crystal  space group  case  method  remark  isotropic ¹³⁹La hyperfine coupling a [MHz]  axial ¹³⁹La hyperfine coupling b (A∥ = a + 2b) [MHz]
monoclinic O$_2$Zr  P2$_1$/c  vacancy–La complex (Va$_{\mathrm{O}}$–La$_{\mathrm{Zr}}$), charge +2, spin 1/2, on the O site with 3 Zr at a mean 2.09 Å, about C1 symmetry, nucleus: La with 7 O at 2.24 to 3.00 Å, part of the defect, 3.29 Å from the atom with the most spin  HSE06  the isotropic part lacks core polarization  -6.83  0.64
HfO$_4$Zr  Pc  La–Al complex (La$_{\mathrm{Zr}}$–Al$_{\mathrm{Zr}}$), polar orthorhombic phase, Hf and Zr in alternate (001) planes, charge -1, spin 1/2, about C1 symmetry, nucleus: La with 8 O at 2.31 to 2.90 Å, part of the defect, 4.48 Å from the atom with the most spin  r²SCAN on HSE06 geometries  this charge is never the stable one; the isotropic part lacks core polarization  83.1  24.8
hexagonal La$_2$O$_3$  P-3m1  Y–Sr complex (Y$_{\mathrm{La}}$–Sr$_{\mathrm{La}}$), charge 0, spin 1/2, about C1 symmetry, nucleus: La with 7 O at 2.36 to 2.73 Å, 2.66 Å from the atom with the most spin  HSE06  a lower, rearranged state exists; the isotropic part lacks core polarization  -15.2  -1.04
HfO$_2$  Pca2$_1$  H–La complex (H$_{\mathrm{i}}$–La$_{\mathrm{Hf}}$), charge -1, spin 1/2, about C1 symmetry, nucleus: La with 8 O at 2.26 to 3.02 Å and 1 H at 2.34 Å, part of the defect, 2.34 Å from the atom with the most spin  PBEsol on HSE06 geometries  this charge is never the stable one; the electron may be partly the host's own; the isotropic part lacks core polarization  -6.55  4.34